Calculated properties

PET-OMat-S (machine-learned potential) run on ordered Mg₀.₅Hg₀.₂₅Zn₀.₂₅S (Cm) finished: heat of formation = -0.93 eV per atom
PBEsol run on cadmium zinc aluminum oxide (CdZn₂Al₂O₆) (R3m) (remark: doubtful: it includes the strain energy of another functional's geometry) finished: heat of formation = -2.03 eV per atom
PBE+D3 run on Ga8Te3Se3S2 (Cm) (remark: doubtful: it includes the strain energy of another functional's geometry) finished: heat of formation = -0.57 eV per atom
PBEsol run on ytterbium tin tungsten oxide (YbSnWO₆) (P4mm) finished: heat of formation = -2.26 eV per atom